Simulation summary

Task: estimate the r²SCAN+rVV10 result for La3PbSb4Se4S8 (space group P1, no. 1).
Answer: enthalpy of formation -1.11 eV/atom

Task: estimate the r²SCAN+rVV10 result for Cs2AgYCl6 (space group Fm-3m).
Answer: enthalpy of formation -2.23 eV/atom

Q: What does r²SCAN give for Zr2CN (space group I41/amd, no. 141)?
A: The enthalpy of formation is -1.53 eV/atom.

In experiments on ZnF2 (P42/mnm), the formation enthalpy is -764.9 kJ/mol (298 K).
Q: What does r²SCAN give for rutile zinc fluoride?
A: The enthalpy of formation is -2.59 eV/atom.

Task: estimate the r²SCAN result for Al6Pt3Ni (space group P3m1, no. 156).
Answer: enthalpy of formation -0.96 eV/atom

Q: What does r²SCAN+rVV10 give for Bi12Se19 (space group R-3m, no. 166)?
A: The enthalpy of formation is -0.39 eV/atom.

Q: What does r²SCAN give for SnZnRhMn (space group I-4m2, no. 119)?
A: The enthalpy of formation is -0.21 eV/atom.

Task: estimate the r²SCAN result for TaRu7 (space group P-6m2).
Answer: enthalpy of formation -0.10 eV/atom

Task: estimate the r²SCAN result for ScVRu2 (space group Fm-3m).
Answer: enthalpy of formation -0.50 eV/atom

Q: What does r²SCAN give for Ni2La2S (space group R-3m, no. 166)?
A: The enthalpy of formation is -1.11 eV/atom.

Q: What does r²SCAN give for Pb3P4O13 (space group P1, no. 1)?
A: The enthalpy of formation is -2.16 eV/atom.

Task: estimate the r²SCAN result for HfV3MoOs (space group R3m).
Answer: enthalpy of formation -0.26 eV/atom

Task: estimate the r²SCAN result for beta-mercury tetraborate.
Answer: enthalpy of formation -2.19 eV/atom

Q: What does r²SCAN give for OsWSc (space group Imma, no. 74)?
A: The enthalpy of formation is -0.27 eV/atom.

Q: What does r²SCAN give for ScBiSrBaO6 (space group I-4, no. 82)?
A: The enthalpy of formation is -2.66 eV/atom.

Task: estimate the r²SCAN result for MgTa36Si17C18 (space group P-6m2).
Answer: enthalpy of formation -0.55 eV/atom

Q: What does r²SCAN give for HfBaGe3O9 (space group P-6c2, no. 188)?
A: The enthalpy of formation is -2.50 eV/atom.

Q: What does r²SCAN+rVV10 give for Al3InCaSi5O16 (space group P-1, no. 2)?
A: The enthalpy of formation is -3.05 eV/atom.

Q: What does r²SCAN give for HfScO3F (space group P21/c, no. 14)?
A: The enthalpy of formation is -3.94 eV/atom.

Q: What does HSE06 give for GaAl3N4 (space group Pm)?
A: The enthalpy of formation is -1.27 eV/atom.

Q: What does r²SCAN+U give for ordered Sr0.75Ca2.25N2 (space group R-3, no. 148)?
A: The enthalpy of formation is -0.87 eV/atom.

Task: estimate the r²SCAN+rVV10 result for Ag3Cs9As2I6 (space group R-3m, no. 166).
Answer: enthalpy of formation -1.23 eV/atom

Q: What does r²SCANh give for Ag10RuP4O16F (space group C2, no. 5)?
A: The enthalpy of formation is -1.31 eV/atom.

Task: estimate the r²SCAN result for Zr2GdN3 (space group P-3m1, no. 164).
Answer: enthalpy of formation -1.90 eV/atom